Calculated properties

Q: What does a collision-limit estimate on ωB97M(2)//PBE0-D3(BJ) with Lindemann falloff give for the gas-phase reaction IrO3 → IrO2 + O (remark: not checked against measurements)?
A: The upper bound on the rate constant as log10(k/s⁻¹), 300 °C, 100 Pa N2 is -23.9.

Q: What does HISS give for an O vacancy with added 2 Cl near the interface of amorphous HfO2 on amorphous In2O3 (0.6 Å into the amorphous In2O3 from interface 1) (remark: one site in one model; includes a wider rearrangement of the stack; the same calculation in HSE06 missed its lab check)?
A: The thermodynamic transition level ε(+2/0) relative to the valence band maximum of amorphous In2O3 is 1.62 eV.

Task: estimate the rev-vdW-DF2//r2SCAN+rVV10 result for W(CO)6 adsorbed on amorphous SiO2 with 4.1 OH per nm² (coverage 0.69 per nm², intact) (remark: the same calculation in r2SCAN+rVV10 missed its lab check; one small patch, and a learned potential made the glass; the surface is metastable, as it has a lower form).
Answer: adsorption energy (negative if bound) -0.65 eV

Q: What does r2SCAN+rVV10 give for initially bare Pt(111), after adsorbing 15.0 H per nm² (0.80 nm² cell) (remark: a rebuilt layer, which a real surface needn't reach; r2SCAN+rVV10's magnetism here may be an artefact)?
A: The number of broken back bonds per cell is 12.

Task: estimate the transition-state theory on rev-vdW-DF2//r2SCAN+rVV10 result for the reaction SiH2Cl2(g) → SiHCl2* + H* (dissociative adsorption) at two neighbouring rebonded atoms at a step's foot (bare Si and bare Si) on clean, stepped (001) surface of silicon (2×1, SB steps, rebonded edge) (4.73 nm² supercell) (remark: r2SCAN+rVV10 missed its lab check on barriers; the steps were kept buckled, though a level form with spins is lower in some methods).
Answer: log10 of the surface reaction rate constant in s⁻¹, starting from the adsorbed state, at 800 °C 11.1 and log10 of the surface reaction rate constant in s⁻¹, starting from the adsorbed state, at 1000 °C 11.2

Q: What does r2SCAN+rVV10 give for w-GaN:B with B at 16.7% of cation sites ((0001) film, 0% epitaxial strain, one Ga40B8N48 SQS supercell) (remark: not checked against measurements; functionals disagree widely)?
A: The electromechanical coupling coefficient k_t² is 0.0 %.

Q: What does PBEsol (partly with r2SCAN force constants) + T-matrix and Boltzmann transport give for As on B's site in BN (space group F-43m) (charge +1, 1 unpaired electron, no free-carrier scattering, 1e20 defects/cm³) (remark: the same calculation in r2SCAN missed its lab check on dopants that give free carriers; leaves out scattering by the defect's spin or reorientation; from a small supercell, whose images affect the defect strongly)?
A: The mean rate of pure mass-difference scattering of phonons by defects at 3 THz is 0.79 ns⁻¹, the mean rate of pure mass-difference scattering of phonons by defects at 4 THz is 3.3 ns⁻¹, the mean rate of pure mass-difference scattering of phonons by defects at 6 THz is 45 ns⁻¹, the mean rate of pure mass-difference scattering of phonons by defects at 8 THz is 500 ns⁻¹, the mean rate of pure mass-difference scattering of phonons by defects at 12 THz is 94 ns⁻¹ and the mean rate of pure mass-difference scattering of phonons by defects at 16 THz is 66 ns⁻¹.

Task: estimate the r2SCAN+rVV10 result for Au on Zr(0001) in pseudomorphic registry (2-layer film) (remark: the slab's magnetism may be an artefact).
Answer: vacuum level relative to the Fermi level 5.07 eV, shortest distance between the first layer and substrate Zr atoms 2.84 angstrom, magnitude of the Hirshfeld spin moment per top-layer atom 0.00 μ_B and d-band center of the top layer relative to the Fermi level -3.31 eV

Q: What does r2SCAN give for a substitutional As impurity at the N site (AsN) in beta-trisilicon tetranitride (charge 0, on the N site with 3 Si at 1.73 to 1.74 Å, atom: N with 3 Si at 1.75 to 1.76 Å, 4.8 Å from the defect)?
A: The ground-state Bader charge of N is -2.31 e and the change in N Bader charge relative to the perfect crystal is 0.00 e.

Task: estimate the RPBE//rev-vdW-DF2 result for the reaction Mo((CH3)3CNH)((CH3)3CN)(NH3)* → Mo((CH3)3CNH)((CH3)3CN)(NH2)* + H* on Mo/N-terminated β-Mo2N(001) (remark: this method puts whole depositions too far uphill; the program warned about an electronic state).
Answer: reaction energy with each species adsorbed separately -0.31 eV

Task: estimate the PBEsol result for Cl at the Rh(111)/3C-SiC(111) coincidence interface with Si-terminated SiC (1 solute per 0.75 nm², 4:3 surface unit cell match, twist angle 30°, SiC strain 0.7% and 0.7%) (remark: the same calculation in r2SCAN missed its lab check; an idealized interface, with no sites tried inside the SiC; the conductor would break within itself first).
Answer: Rice-Wang embrittlement energy per solute atom, signed negative for embrittlers and positive for cohesion enhancers, solute ending up on the Rh fracture surface -3.96 eV

Task: estimate the scalar-relativistic PBE0 result for an isolated neutral Be–O atom pair (lowest-energy electronic solution found, vs. two non-interacting atoms) (remark: not checked against measurements).
Answer: interaction potential at an internuclear distance of 0.05 Å 6743.8 eV, interaction potential at an internuclear distance of 0.07 Å 4336.5 eV, interaction potential at an internuclear distance of 0.1 Å 2627.2 eV, interaction potential at an internuclear distance of 0.125 Å 1870.9 eV, interaction potential at an internuclear distance of 0.15 Å 1386.7 eV and interaction potential at an internuclear distance of 0.2 Å 818.0 eV

Q: What does r2SCAN+rVV10 give for the reaction Si-O + H2 → Si-H + H-O of one molecule with one Si-O bond in Si22C22O33H66 supercell representing low-k OSG (SiCOH) with one terminal methyl per Si (at one 1.63 Å bond picked for a low product, with the attacked Si bonded to 3 O and 1 C, and the leaving O to 2 Si at an angle of 135° to the bond, in the product) (remark: the glass is a bond-switching model)?
A: The atoms-in-molecules (AIM) charge on the Si undergoing attack is 3.01 e, the partial charge (Bader) on the leaving O is -1.48 e, the net Bader charge on the reacting molecule's attacking H is -0.68 e and the partial charge (Bader) on the transferred H is 0.66 e.

Q: What does rev-vdW-DF2 give for Al(CH3)F on W(110) (remark: this method missed its lab check; some starts fell apart, so it may be short-lived)?
A: The formation energy ΔE_f with respect to solid aluminum and gaseous CH4, HF and H2 is -2.20 eV.

Q: What does ωB97M-V//ωB97X-D3(BJ) give for the gas-phase dissociation SiF3(SMe)⁻ (in loosely held pieces) → SiF2(SMe) + F⁻ (remark: not checked against measurements)?
A: The D(0 K) is 4.22 eV.

Q: What does r2SCAN give for S at the coincidence interface of Rh(111) with Ti(0001) (one solute atom per 1.00 nm², matched at 16:13 surface cells, rotated by 13.9°, Ti strained by 1.6% and 1.6%) (remark: this method missed its lab check; an idealized interface, with no sites tried inside the Ti; a lower, rearranged form isn't counted; the conductor would break within itself first)?
A: The Rice-Wang embrittlement energy per solute atom, signed negative for embrittlers and positive for cohesion enhancers, solute ending up on the Ti fracture surface is -3.43 eV and the change in work of separation per unit area (solute on the Ti fracture surface) is -0.55 J/m².